First-principles data

| Compound | Symmetry | Case | Theory | Result |
|---|---|---|---|---|
| CoPt2Ni4 | R3m | (11-20) surface, 5.2 Å film | r2SCAN | average DOS within approximately ±0.2 eV of the Fermi level 0.819 states/eV per atom; spin polarisation near the Fermi level -54.36 %; largest on-site spin moment 2.161 Bohr magnetons |
| CdSb2 (cadmium antimonide) | P-3m1, No. 164 | (0001) surface plane, 21.9 Å film | vdW-DF3-opt1 | average DOS within approximately ±0.2 eV of the Fermi level 0.600 states/eV per atom |